## clean anatase-TiO2(101) slab, surface Ti atom (bonded to 5 O, and to F of the adsorbate; 0.8 Å below the adsorbate-free surface's top heavy atom) beside intact adsorbed HF, surface coverage 0.86 nm⁻²
r2SCAN ΔSCF on r2SCAN+rVV10 geometries results
remark: its lab check passed, but had no case like this; less sure for a transition metal in a compound
binding energy offset of the titanium 2p3/2 photoemission peak from the substrate's own peak: 0.03 eV
initial-state Ti 2p3/2 chemical shift referenced to the substrate signal: -0.21 eV
final-state term of ΔE_B(Ti 2p3/2) relative to the substrate peak: 0.24 eV

## clean TiN(100) surface, surface Ti atom (bonded to 5 N, and to O of the adsorbate; 0.1 Å below the adsorbate-free surface's top heavy atom; one of 4 alike) beside the adsorbed product of the step CCTBA → CO* + C11H10Co2O5* (CCTBA dissociates at its Co-C bond), surface coverage 0.86 nm⁻²
PBEsol ΔSCF on r2SCAN+rVV10 geometries results
remark: its lab check passed, but had no case like this; the product may have lower forms
binding energy offset of the titanium 2p3/2 photoemission peak from the substrate's own peak: 0.23 eV

## hydroxylated (111)-oriented slab of bixbyite In2O3 with 3.4 bridged OH groups per nm², Ti atom (in C9H21O3Ti; bonded to 3 O, and to O of the surface) of the adsorbed product of the step O-H* + Ti(OiPr)4 → O-Ti(OiPr)3* + iPrOH, surface coverage 0.56 nm⁻²
HSE06 ΔSCF on r2SCAN+rVV10 geometries results
remark: not checked against measurements; the product may have lower forms; less sure for a transition metal in a compound
core-level Ti 2p3/2 binding-energy shift (relative to Ti bonded to 4 O in gaseous Ti(OiPr)4): -0.87 eV

## bare Cu(111), Ti atom (in C4H12N2Ti; bonded to 2 N, and to 4 Cu of the surface) of the adsorbed product of the step Ti(NMe2)3* → Ti(NMe2)2* + NMe2* (earlier: Ti(NMe2)4 dissociates at its bond to NMe2), coverage 1.14 per nm²
PBEsol ΔSCF on r2SCAN+rVV10 geometries results
remark: not checked against measurements; the product may have lower forms; less sure for a transition metal in a compound
core-level Ti 2p3/2 binding-energy shift (relative to Ti bonded to 4 N in gaseous Ti(NMe2)4, after adding the adsorbate-free surface's work function): -0.66 eV

## Si(100)-(2×1):Cl with Cl–Si–Si–Cl dimers, Ti atom (in I3Ti; bonded to 3 I, and to Cl of the surface) of reacted TiI4 (split into ClI3Ti (with Cl from the slab, with no bond to the surface) and I (on Si)), surface coverage 0.85 nm⁻²
HSE06 ΔSCF on r2SCAN+rVV10 geometries results
remark: not checked against measurements; other products may be lower; less sure, as electrons probably drifted into a level that the hole pulls down; less sure for a transition metal in a compound
core-level Ti 2p3/2 binding-energy shift (relative to Ti bonded to 4 I in gaseous titanium tetraiodide): -0.63 eV